First-principles data

Crystal; Space group; Method; Remark; Result; observed
Ti2PoO6; C2/c; r²SCANh, of the electrons alone, at long wavelengths; -; "birefringence 0.097; refractive index 2.441"; -
Mo5Ir3; Amm2, no. 38; r2SCAN; -; "density 14.62 g/cm³; energy above competing phases 137 meV/atom; cohesive energy 6.29 eV/atom; states at Fermi level 0.95 per eV per atom"; -
Co2Sn3Te3; R-3, no. 148; r2SCAN; -; "density 7.41 g/cm³; energy above competing phases 28 meV/atom; cohesive energy 3.44 eV/atom"; CoSn1.5Te1.5 (alloy, trigonal, R-3): density = 7.5 g/cm³ (calculated from X-ray cell)
Mg4MnTe4S; I-4, no. 82; HSE06; -; "calculated least direct gap 3.22 eV; calculated band gap with spin-orbit coupling 3.04 eV"; -
SrCaNi2H6; P4/mmm, no. 123; r²SCAN, from the optical spectrum; -; plasma energy of the free electrons 5.00 eV; -
(02-21) Cs2Rb3KTa2O8 surface; R3, no. 146; r2SCAN; -; surface energy 0.28 J/m²; -
Ba2NiO4; I4/mmm, no. 139; r2SCAN; the magnetic order is undecided; net magnetic moment 0.11 μB per atom; -
(10-10) ScGa3S6 surface; P31, no. 144; r2SCAN; -; surface energy 0.41 J/m²; -